Calculated properties

Task: estimate the optB88-vdW//rev-vdW-DF2 result for hydrogen loss from adsorbed CH2CH (CH2CH* → CH2C* + H*) on the Ni/Si-terminated NiSi(010) slab with bulk axes b < a < c (remark: the same calculation in rev-vdW-DF2 missed its lab check; the barrier may be too low, as DFT didn't follow the whole path).
Answer: activation energy from the adsorbed reactant 1.05 eV

Task: estimate the rev-vdW-DF2 result for the reaction SiH3SiH2* → SiH3* + SiH2* on Si/Ti-terminated C54-TiSi2(131) (axes a < b < c) (remark: this method missed its lab check; an adsorbate has partly split).
Answer: activation energy from the adsorbed reactant 0.06 eV

Task: estimate the r2SCAN+rVV10//rev-vdW-DF2 result for the bond scission of adsorbed SiH3SiH2SiH2 that gives SiH2SiH2* and SiH3* on Si-terminated MoSi2(112) with the tetragonal crystal structure (remark: the same calculation in rev-vdW-DF2 missed its lab check).
Answer: activation energy from the adsorbed reactant 0.85 eV

Task: estimate the r2SCAN+rVV10//rev-vdW-DF2 result for the reaction Sc(C2H5)Cp2* → Sc(C2H4)Cp2* + H* on Al/Sc-terminated Al3Sc(111) (remark: the same calculation in rev-vdW-DF2 missed its lab check).
Answer: activation energy from the adsorbed reactant 0.94 eV